{"formula": "PdInSn", "sg": "P4mm", "case": "at 4 GPa", "xc": "vdW-DF-cx", "density of states within about 0.2 eV of the Fermi level [states/eV per atom]": 0.420}